PtRh₂Cd intermetallic (space group Cmmm) was studied in PBEsol, where its lowest optical phonon at the zone centre (negative if imaginary) equals 63.69 cm⁻¹.
Within HSE06, the manganese zinc gallium germanide Mn₄Zn₃GaGe₄ (space group Amm2) (remark: doubtful) is found to have a formation energy of -0.04 eV/atom.
the lanthanum zirconium oxide La₃ZrO (space group Pm3̄m) was studied in PBEsol, where its volume equals 25.0 Å³/atom.
TiAuGa intermetallic (space group F4̄3m) was studied in PBEsol, where its shear modulus (Hill average) equals 49.58 GPa, its Young's modulus (Hill average) equals 132.4 GPa, its elastic constant C11 equals 173.9 GPa, its elastic constant C12 equals 113.8 GPa and its elastic constant C44 equals 69.35 GPa.
Within LDA, the lithium calcium cobalt hydride LiCaCoH₆ (space group F4̄3m) is found to have a calculated smallest direct gap of 1.841 eV.
BaMgPdCd intermetallic (space group R3m) was studied in PBEsol, where its bulk modulus equals 38 GPa.
Ga2SeTe2 (space group Cc) was studied in LDA (remark: doubtful: it includes the strain energy of another functional's geometry), where its formation energy equals -0.34 eV/atom.
Within r2SCAN, the manganese cadmium zinc oxide Mn₂CdZnO₄ (space group I4̄2m) (remark: not the ground state) is found to have a density of states within about 0.2 eV of the Fermi level of 0.108 states/eV per atom, a spin polarisation near the Fermi level of 90.04 %, a shear modulus (Hill average) of 23.00 GPa, a Young's modulus (Hill average) of 65.04 GPa, an elastic constant C11 of 147.7 GPa and an elastic constant C12 of 122.9 GPa.
Within rMS-RPBEl, Fr₃HBrCl (space group C2/m) is found to have a volume of 50.2 Å³/atom.
Zr₂CB (space group Pmma) was studied in SevenNet-0 (machine-learned potential) (remark: without LO-TO splitting), where its highest zone-center phonon equals 636 cm-1.
Within r2SCAN, the sodium yttrium silver iodide Na₂YAgI₆ (space group R3) is found to have a volume of 39.3 Å³/atom.
Within HSEsol, Be₂Cd₃STe₄ (space group Imm2) is found to have a calculated smallest direct gap of 1.722 eV.
Within r2SCAN, scheelite-type BaWO4 (space group I41/a) is found to have a formation energy of -2.88 eV/atom. When it is measured, the formation enthalpy is -402 kcal/mol (298 K).
Within r²SCAN+SOC, Ni2CuGa (space group P4/mmm) (remark: doubtful) is found to have a mean Fermi velocity of 3.960 10⁵ m/s.
Within PBEsol, ordered InTe₀.₅S₀.₅ (space group Pmn2₁) (uniaxially strained by -1.2% along [001]) is found to have an energy relative to the unstrained cell of 1.034 meV/atom and a uniaxial stress, positive in tension of -1.021 GPa.
Ir₂Ru intermetallic (space group Immm) was studied in PBEsol, where its density of states within about 0.2 eV of the Fermi level equals 0.858 states/eV per atom, its mean Fermi velocity equals 6.108 10⁵ m/s, its Drude plasma energy (mean over directions) equals 9.225 eV and its resistivity times mean free path, ρλ (mean over directions) equals 4.426 10⁻¹⁶ Ω m².